Computed values

* SnPt4S3Se7 [P3m1], -2.25% biaxial strain in the (0001) plane: rev-vdW-DF2 energy relative to the unstrained cell 10.92 meV/atom, mean in-plane stress, positive in tension -3.720 GPa